Computed values

Formula & Space group & System & Functional & Result \\
\hline
NiAs-type IrSn & - & biaxially strained by -1.5% in the (11-20) plane & hybrid DFT (HSE06) & theoretical band-gap energy 0.00 eV \\
Nb2Co2GeSi & No. 26 & 16 GPa & PET-OMat-S (machine-learned potential) & volume 13.0 Å3/atom \\
Pt2Ni3TiAl6 & No. 38 & under uniaxial strain of +2.25% in the [100] direction & DFT-PBEsol & elastic strain energy 2.635 meV/atom; σ (uniaxial, tension positive) 2.368 GPa \\
Zr2Te & No. 63 & biaxially strained by -3% in the (010) plane & hybrid DFT (HSE06) & volume 21.3 Å3/atom \\
G-phase MnAl12 & - & (001) in-plane biaxial strain of +1.5%, no out-of-plane cell relaxation & DFT (r2SCAN) & theoretical band-gap energy 0.00 eV \\
calcium disulphide & No. 205 & - & r2SCAN+D3(BJ) & mh* (harmonic average over directions) 1.074 m₀; VRH shear modulus G 17.81 GPa; Young's modulus (Voigt–Reuss–Hill average) 47.89 GPa; energy difference ΔE with respect to the Pna21 phase 0.020 meV/atom; isotropic Poisson ratio (VRH) 0.345 \\
Mg2Pt2Ga3 & No. 12 & - & DFT-PBEsol & near-Fermi-level density of states (DOS, window half-width ≈ 0.2 eV) 0.257 states/eV per atom \\
AuBi & P4/mmm & - & DFT-PBEsol & theoretical band-gap energy 0.00 eV \\